[r²SCAN] F6 Li2 Mo1 Na1 (space group R3̄): V/N = 11.9 Å³/atom
[AM05] Ir1 O2 Pd1 (space group R3̄m): V/N = 12.4 Å³/atom